First-principles data

When the reaction Rh(EtCp)(cod)* → Rh(cyclo[CH2CH2CHCHCH2CHCHCH])(EtCp)* + H* on Rh(111) (cod: 1,5-cyclooctadiene) is calculated with r2SCAN+rVV10//rev-vdW-DF2 (remark: the same calculation in rev-vdW-DF2 missed its lab check; the slab's lower magnetic state isn't used), the ETS − EIS, with the adsorbed reactant as initial state is 0.65 eV and the transition-state energy referenced to the vapour-phase reactant is -1.31 eV.
We ran rev-vdW-DF2 on the surface reaction CH2CC_ads → CHCC_ads + H_ads on single-crystal Mo(321) (remark: this method missed its lab check) and found that its ETS − EIS, with the adsorbed reactant as initial state is 0.49 eV.
When the surface reaction BBB_ads → B2_ads + B_ads on single-crystal Ru(10-15) is calculated with rev-vdW-DF2 (remark: this method missed its lab check), the ETS − EIS, with the adsorbed reactant as initial state is 0.63 eV.
We ran optB88-vdW//rev-vdW-DF2 on the reaction Rh(Me-amd)(CO)* → Rh(Me-amd)* + CO* on Al/Rh-terminated RhAl(110) (Me-amd: N,N'-dimethylacetamidinate) (remark: the same calculation in rev-vdW-DF2 missed its lab check) and found that its ETS − EIS, with the adsorbed reactant as initial state is 0.81 eV.